1. NH3 adsorbed on CsCl-type RuSi(110), Ru/Si termination, Si precoverage 10.3 nm⁻², lateral cell area: 0.97 nm²: RPBE//rev-vdW-DF2 (remark: the same calculation in rev-vdW-DF2 missed its lab check on clean surfaces) adsorption energy (negative if bound) -0.21 eV, change in adsorption energy from the clean surface (positive if weaker) 0.31 eV